DFT-HSE06 run on Ga vacancy near the Al2O3/As-terminated In0.5Ga0.5As(001) interface, 5.4 Å into the In0.5Ga0.5As from interface 1, the upper As-terminated (001) face of In0.5Ga0.5As against Al2O3, at a site bonded to 4 As, Fermi level at the VBM of In0.5Ga0.5As, against α-Ga (remark: one site in one model; the defect moves or rebonds away from this site; not converged with the cell's size; a hybrid's energy for a metal is a doubtful reference; not checked against measurements) finished: formation energy of the 0 charge state = 3.13 eV
ωB97M-V/SMD//B3LYP-D4 run on second saddle point along the reaction path for Hf–O bond rupture by H3PO4 in water-solvated Hf(OH)3-OHf(OH)3 (cluster model for HfO2), 1 further explicit water, etchant at 1 mol/L, a path on which the metal first binds the new group; at this point: H transfer finished: Hf-O Wiberg bond order (bond to the leaving group) = 0.60, central Hf atomic charge (IAO) = 1.84 e, charge of the departing O atom in the intrinsic atomic orbital basis = -0.83 e
harmonic transition-state theory on optB88-vdW//rev-vdW-DF2 run on reaction Ru(Me-amd)2(CO)2* → Ru(CH3NC(CH3)NCH2)(Me-amd)(CO)2* + H* on Ru(0001) precovered with 3.8 NH per nm², 1.59 nm² cell, Me-amd: N,N'-dimethylacetamidinate (remark: the same calculation in rev-vdW-DF2 missed its lab check on clean surfaces' barriers; may be too fast, as any rise to the separated fragments isn't counted) finished: log10 of the rate constant of the forward reaction in s⁻¹ at 200 °C = 7.9, log10 of the rate constant of the forward reaction in s⁻¹ at 300 °C = 8.8, log10 of the rate constant of the forward reaction in s⁻¹ at 400 °C = 9.4, log10 γ (reaction probability per gas-phase collision with the surface, no blocking by the layer, 300 °C) = 0.0
DD-PBE0 on HSE06 geometries run on 2H-aluminium nitride, K_{Al} center, charge +1, spin 3/2, about C3v symmetry, nucleus: N with 4 Al at 1.86 to 1.90 Å, 2.77 Å from the atom with the most spin, mean of 6 alike (remark: a state with opposed spins is lower; the ground state is unsure) finished: isotropic ¹⁴N hfcc = 1.53 MHz, nitrogen-14 anisotropic hyperfine parameter (A∥ − a)/2 = 0.92 MHz, ¹⁴N nuclear quadrupole coupling constant = -0.09 MHz, spin-up minus spin-down electron count in the atom's Voronoi cell = 0.047 electrons
r2SCAN on HSE06 geometries run on zinc-blende GaP in F-43m, Tc on Ga's site, charge -1, spin 1/2, about C3v symmetry, nucleus: Tc with 4 P at 2.29 to 2.33 Å, part of the defect and with the most spin finished: spin-up minus spin-down electron count in the atom's Voronoi cell = 0.499 electrons
r2SCAN ΔSCF run on amorphous indium-gallium oxide (2:1 In:Ga), In atom (neighbours O at 2.04, 2.13, 2.24, 2.27 and 2.30 Å; H at 1.84 Å; nearest metal In at 3.18 Å; 1.84 Å from the defect) at interstitial H (charge -1; as H on metal; nearest metals In at 1.8 Å, In at 2.0 Å, Ga at 2.7 Å, In at 3.5 Å and In at 3.6 Å) (remark: not checked against measurements; a learned potential made the glass; usually not the lowest form at this charge; includes a lasting rearrangement of the glass; without the cell's charged background, about 0.2 eV higher per unit of positive charge) finished: In 3d core-level shift (CLS) from the mean In binding energy in the pristine film = -0.23 eV
r2SCAN with half a core hole run on amorphous indium-zinc oxide (1:5 In:Zn), O atom (neighbours Zn at 1.93 Å (which has 4 O), Zn at 1.99 Å (4 O), Zn at 2.04 Å (4 O), Zn at 2.07 Å (5 O)), defect-free, melt-quenched sample 2, broadened by 1 eV, energy scale aligned to the experimental peak of ZnO (remark: such values missed their lab check; a learned potential made the glass) finished: O K-edge XANES peak energy (peak 5 of 5) = 545.0 eV
r2SCAN ΔSCF on r2SCAN+rVV10 geometries run on bare monoclinic HfO2(-111), surface O atom (bonded to 2 Hf, and to Zr of the adsorbate; 0.1 Å above the adsorbate-free surface's top heavy atom) beside the adsorbed product of the step ZrCl4 → ZrCl3* + Cl*, coverage 0.76 per nm² (remark: its lab check passed, but had no case like this; the product may have lower forms) finished: O 1s core-level binding energy (CLBE, from the surface's pre-adsorption vacuum level, aligned to one measured peak) = 535.75 eV, binding energy offset of the oxygen 1s photoemission peak from the substrate's own peak = 0.26 eV, initial-state contribution to the O 1s core-level shift relative to the substrate peak = 0.23 eV, core-hole screening contribution to the O 1s BE shift relative to the substrate signal = 0.03 eV
r2SCAN+rVV10 run on bare GaN(10-10) surface, band of the antisymmetric Ga-N stretch of N bonded to three Ga and Si (the higher in wavenumber of 2 such; one mode per cell) at the reacting site after the step SiMe3(NMe2) → SiMe3* + NMe2*, 1.0 nm² supercell (remark: not checked against measurements; the product may have lower forms) finished: out-of-plane IR intensity per cell = 0.0 km/mol
G0W0@ωB97X-D3(BJ)//ωB97X-D3(BJ) run on gaseous In(NH2), name: amidoindium finished: negative of the energy of occupied level 1 relative to vacuum, counted from the highest, degenerate levels grouped = 8.7 eV
harmonic transition-state theory on rev-vdW-DF2 run on CH4* → CH3* + H* over Rh(211) with a CH3 precoverage of 7.5 per nm², 1.07 nm² surface supercell (remark: this method missed its lab check on clean surfaces' barriers) finished: log10 of the rate constant of the forward reaction in s⁻¹ at 200 °C = -3.3, log10 of the rate constant of the forward reaction in s⁻¹ at 300 °C = -1.1, log10 of the rate constant of the forward reaction in s⁻¹ at 400 °C = 0.5, log10 of the reverse reaction rate per site in s⁻¹ at unit coverages and 300 °C = 9.7, log10 γ (reaction probability per gas-phase collision with the surface, no blocking by the layer, 300 °C) = -12.6
DFT-r2SCAN run on amorphous In-Ga-Zn oxide (In:Ga:Zn = 1:3:6), Ga atom (bonded to 4 O; 3.97 Å from the defect) at an O vacancy with one H 2.9 Å away (charge -1; as H on metal; the missing O was bonded to 1 Ga and 2 Zn; the metals nearest to the vacant site are Ga at 1.5 Å, Zn at 1.7 Å, Zn at 1.8 Å, Zn at 2.7 Å and Ga at 3.3 Å) (remark: such values missed their lab check; a learned potential made the glass; metals trap two of the electrons, and in HSE06 such forms are almost never as stable as charge +1) finished: ⁷¹Ga quadrupolar coupling constant C_Q = -16.8 MHz, electric field gradient asymmetry parameter = 0.69
r2SCAN+rVV10 run on H-covered Si(001)-2×1, reaction CH3(g) + H* → CH4(g) (abstraction by a radical) at a surface Si atom, 2.36 nm² cell finished: TS bond length of the new C-H bond = 1.85 Å, saddle-point distance R(Si···H) of the bond broken in the reaction = 1.55 Å, saddle-point imaginary-mode frequency (lower bound) = 303 cm^-1
DFT-r2SCAN run on O-vacancy defect near the interface of an amorphous La2O3 film on amorphous SiO2, 3.3 Å from interface 1 in a-SiO2, coordinated by 2 Si (remark: one site in one model; not converged with the cell's size; the same calculation in HSE06 missed its lab check) finished: 0/-2 trap level above the valence band edge of amorphous La2O3 = 3.15 eV
DFT-HSE06 run on cubic boron nitride, O_{N}-Si_{B} pair, charge +1, spin 1/2, about Cs symmetry, nucleus: B with 3 N at 1.51 to 1.56 Å, with the most spin (remark: this charge is never the stable one; in a test radical the isotropic part was over 25% off the all-electron value) finished: principal ¹¹B hyperfine coupling constant of smallest magnitude = 60.9 MHz, boron-11 HFC principal value (second largest in magnitude) = 64.2 MHz, ¹¹B hyperfine tensor eigenvalue of largest magnitude = 147 MHz, core spin-polarisation contribution to the ¹¹B Fermi contact term = -40.0 MHz
DFT-HSE06 run on α-TeO2 in P41212, Pt on Te's site (remark: spin-orbit coupling matters here, and is left out; less sure for a partly filled d or f shell; the host's gap may be too narrow) finished: (+1/0) donor level above the valence band = 0.56 eV, (+1/0) donor level below the conduction band = 3.64 eV, (0/-1) acceptor level above the valence band = 1.10 eV, (0/-1) acceptor level below the conduction band = 3.10 eV, (-1/-2) double acceptor level above the valence band = 1.61 eV, (-1/-2) double acceptor level below the conduction band = 2.58 eV
r2SCAN ΔSCF on r2SCAN+rVV10 geometries run on uncovered, distorted (100) face of TaN in its cubic phase, surface N atom (bonded to 5 Ta, and to Hf of the adsorbate; 0.5 Å below the adsorbate-free surface's top heavy atom) beside intact adsorbed HfI4, at a coverage of 0.65/nm² (remark: its lab check passed, but had no case like this; the thin slab distorts; the surface is metastable, as it has a lower form; the slab is probably too thin, so it may be 0.4 eV off) finished: binding energy of the N 1s photoemission line (zero at the Fermi level, calibrated using one measured line) = 398.20 eV, binding energy offset of the nitrogen 1s photoemission peak from the substrate's own peak = -0.22 eV, initial-state contribution to the N 1s core-level shift relative to the substrate peak = -0.23 eV, core-hole screening contribution to the N 1s BE shift relative to the substrate signal = 0.01 eV
r2SCAN+rVV10 run on La2O3(0001) (hexagonal phase, clean surface), S atom (in F4S; bonded to 4 F) of reacted SF6 (split into F4S (on La) and 2 × F (on La)), at a coverage of 0.83/nm² (remark: other products may be lower) finished: smallest bonded S–F distance = 1.58 Å, longest S–F bond = 1.85 Å, z − z(top heavy atom of the adsorbate-free surface) = 2.7 Å
RPBE ΔSCF on r2SCAN+rVV10 geometries run on bare Cu(111), C atom (bonded to 3 H and N; one of 4 alike) of intact adsorbed Zr(NEtMe)4, coverage 0.67 per nm² (remark: its lab check passed, but had no case like this) finished: binding energy of the C 1s photoemission line (zero at the Fermi level, calibrated using one measured line) = 285.29 eV
DFT-HSE06 run on HfO2/SiO2/Si0.75Ge0.25(001) (channel strained to Si), Ge atom (bonded to 3 Si at 2.38 to 2.48 Å; 2.2 Å from the defect's centre; 3.2 Å into the Si0.75Ge0.25 from the Si0.75Ge0.25/SiO2 interface at the channel's upper face) at a Si vacancy (charge -1; spin moment 1 μB; 1.7 Å into the Si0.75Ge0.25 from the Si0.75Ge0.25/SiO2 interface at the channel's upper face) in a stack (remark: one small model of the interface; the alloy is an ordered stand-in; atoms move off their sites) finished: IAO partial charge on Ge in the ground state = -0.26 e
TASK run on C on O's site with added H near the interface of amorphous HfO2 on amorphous In3GaZn2O8, 0.5 Å into the amorphous In3GaZn2O8 from interface 1 (remark: one site in one model; a metastable level in HSE06; the glass itself may hold the carrier; the passivant doesn't stay bonded at the defect; includes a wider rearrangement of the stack; the same calculation in HSE06 missed its lab check) finished: +5/+4 trap level above the valence band edge of amorphous In3GaZn2O8 = 1.98 eV, +4/+3 trap level above the valence band edge of amorphous In3GaZn2O8 = 0.79 eV
rev-vdW-DF2 run on (111) face of bare palladium, ordered monolayer of the carboxylic acid C5H10O2 (R-COOH → RCOO* + ½ H2, R = butyl), 4.36 molecules/nm², 2 per cell (remark: this kind of calculation missed its lab check; r2SCAN+rVV10's magnetism here may be an artefact; such tilts were far too large) finished: mean polar angle of the tail axes w.r.t. the surface normal = 54.5 deg
PBE0-D3(BJ)/SMD//B3LYP-D4 run on HF2⁻(aq) cleavage of the Si-B linkage in SiF3-BH3⁻, a cluster representing boron-doped silicon, extra explicit waters: 3, etchant: 1 M, mechanism: associative (remark: this method missed its lab check; continuum solvation is poor at so high a charge) finished: Gibbs free energy change from the separated reactants to the product complex at 25 °C = -66.8 kJ/mol
B2GP-PLYP-D3(BJ)//ωB97X-D3(BJ) run on gas-phase ion-pair formation e⁻ + ScH(NEtMe)2 → Sc(NEtMe)2⁺ (rearranged) + H⁻ + e⁻ (remark: not checked against measurements) finished: reaction threshold energy from thermochemistry at 0 K = 7.38 eV